Calculated properties

In5AlSb6 (Cm) was studied in DFT (PBE), where its shortest bond length from Sb to its first coordination sphere equals 2.718 angstrom and its maximum first-shell Sb–neighbour separation r_max equals 2.906 angstrom.
CdGeNSb (P3m1) was studied in WC, where its calculated energy gap equals 0.0 eV.
Within Stillinger-Weber (force field), Cd3HgS4 (P-43m) (on the lattice of Cd3HgSe4) is found to have an isotropic aggregate V_P of 4.215 km/s, a speed of sound (shear waves, polycrystal) of 2.553 km/s and a Debye characteristic temperature from elastic data of 277.4 K.
Within PET-OMAD-S (machine-learned potential), Ti2NbAl5 (Pmm2) is found to have a cell volume per atom of 16 Å³/atom.
TiNiSi4 (P4/mmm) was studied in MACE-MPA-0 (machine-learned potential), where its cell volume per atom equals 15 Å³/atom.
Within DFT (PBEsol), cesium lead fluoride (Pm-3m) (on the lattice of CsCaF3) is found to have a m_h* (harmonic average over directions) of 0.190 mₑ.
AlNbAs2Cl2 (P2/m) (at 2 GPa) was studied in r2SCAN+D3(BJ), where its cell volume per atom equals 20 Å³/atom.
Within DFT (PBE), Ba2Hf2Se3Te3 (P-6m2) is found to have a calculated energy gap of 0.0 eV.
AlBN2 (Pmc21) (+2% uniaxial strain along [100]) was studied in DFT (PBEsol), where its average electron effective mass equals 0.68 mₑ.
Within DFT (PBE), palladium monosilicide (Pmmn) is found to have a calculated energy gap of 0.0 eV. In the lab, PdSi (B31, Pnma) shows a band gap of 0 eV (a metal, no gap).
Within DFT (r2SCAN), K2FeAs2O7 (P-421m) is found to have a total magnetic moment per atom of 0.0 μB/atom.
PdTeSe (C2/m) (+1.5% uniaxial strain along [010], other dimensions held) was studied in DFT (PBE), where its avg. NN distance r_NN equals 2.614 angstrom, its shortest bond length from Pd to its first coordination sphere equals 2.573 angstrom and its maximum first-shell Pd–neighbour separation r_max equals 2.713 angstrom.
Within DFT (r2SCAN), Cd3ZnS3Se (Pm) (+0.75% uniaxial strain along [010]) is found to have a calculated energy gap of 1.7 eV.
Within DFT (PBEsol), Cs4HfZrI12 (R-3m) is found to have a cell volume per atom of 43 Å³/atom.
TaVS5 (Pmm2) was studied in PBE+D3(BJ), where its cell volume per atom equals 24 Å³/atom.
RhCo (R-3m) was studied in DFT (PBEsol), where its N(E) within ~0.2 eV of E_F equals 1.524 states/eV per atom, its mean Fermi speed equals 3.583 10⁵ m/s, its spin polarization P close to the Fermi level equals -16.12 %, its largest local spin magnetic moment μ_spin equals 1.733 μ_B and its total energy with respect to the Pm structure equals 9.73 meV/atom.
MgPd6Au (P4/mmm) was studied in SevenNet-0 (machine-learned potential), where its cell volume per atom equals 16 Å³/atom.
Within PET-OMat-S+D3(BJ) (machine-learned potential), Bi4Sb2Te9 (C2/m) (+4.5% biaxial strain in the (001) plane, other dimensions held) is found to have an E_strain of 33.10 meV/atom and an avg. in-plane stress (+ = tension) of 3.141 GPa.
Ga6AsSb5 (P3m1) was studied in DFT (r2SCAN) (remark: doubtful: it includes the strain energy of another functional's geometry), where its formation energy equals -0.2 eV/atom.
Within PBE0, zinc-blende boron phosphide (-1.5% biaxial strain in the (111) plane) is found to have a calculated energy gap of 2.6 eV. Measurements on unstrained BP (F-43m) find a band gap of 2.0 eV (298 K).
TaNbN2 (P-3m1) (+2.4% biaxial strain in the (0001) plane) was studied in DFT (PBE), where its ε_⊥ (normal to the (0001) plane) equals -1.270 %.
Within PET-OMat-S (machine-learned potential), Cd3Al (P-6m2) is found to have an elastic stiffness c11 of 72.49 GPa, an elastic stiffness c12 of 43.72 GPa, an elastic stiffness c13 of 31.12 GPa, an elastic stiffness c33 of 57.45 GPa and an elastic stiffness c44 of -2.13 GPa.
Within r2SCAN+SOC, Al2NAs (P3m1) (remark: doubtful: it includes the strain energy of another functional's geometry) is found to have a formation energy of -0.4 eV/atom.
WMoTe4 (P-6m2) was studied in DFT (PBE) (remark: doubtful), where its m_h* (harmonic average over directions) equals 0.544 mₑ.